Calculated properties

compound  symmetry  functional  average distance between Pb and its 2 nearest neighbours [Å]
ordered PbS0.5Se0.25Te0.25  Pm  DFT (PBEsol)  2.935